Ba3AsN (space group Pnma) was studied in r²SCAN+rVV10, where its net magnetization equals 0.0 Bohr magnetons per atom.
KLiMnSe2 (space group I-4m2) was studied in r2SCAN, where its mean atomic volume equals 24 Å3/atom.
Mn2O3 (space group C2/c) was studied in r²SCAN+U+rVV10, where its crystal density equals 5.10 g cm⁻³ and its ΔE vs. competing phases equals 33 meV per atom. When Mn2O3 (bixbyite, Tl2O3 type, Ia-3) is measured, the density is 5.032 g/cm³ (298 K, X-ray density).
Bi2SeS2 (space group P-3m1) was studied in r²SCANh, where its formation energy equals -0.4 eV per atom.
Within HSE06, Eu2ON (space group P4/mmm) is found to have a formation energy of -1.7 eV per atom.
CrSe (space group P42/mmc) was studied in r2SCAN, where its maximum local moment m_max equals 3.54 Bohr magnetons, its saturation magnetisation μ_0M_s equals 0.98 T and its energy advantage of parallel spin alignment over the best alternative arrangement equals 4.9 meV per magnetic atom. Experiment gives CrSe (phase not stated) an ordered moment of 2.9 μB (for Cr, in the basal plane, only the component perpendicular to c; non-collinear umbrella structure, total moment is larger, neutron diffraction).
Fe7Rh2Pd3 (space group P-4m2) was studied in r2SCAN, where its crystal density equals 9.59 g cm⁻³, its ΔE vs. competing phases equals 70 meV per atom, its cohesive energy equals 4.75 eV per atom and its density of states at the Fermi level equals 0.48 per eV per atom.
Within r²SCAN+rVV10, Ni2Te (space group P4/nmm) is found to have a bulk modulus B0 of 136 GPa.
Na2Ag4Se2S (space group P-6m2) was studied in r2SCAN, where its net magnetization equals 0.0 Bohr magnetons per atom.
Within r²SCAN+U, LaBi2NiReO9 (space group P21) is found to have a crystal density of 8.21 g cm⁻³ and a ΔE vs. competing phases of 22 meV per atom.
Within r²SCAN+rVV10, Pt3BrCl5 (space group P1) is found to have a net magnetization of 0.0 Bohr magnetons per atom.
Within r2SCAN, Tl4SiO4 (space group P-3) is found to have a calculated smallest valence-to-conduction band separation at the same k-point of 1.81 eV.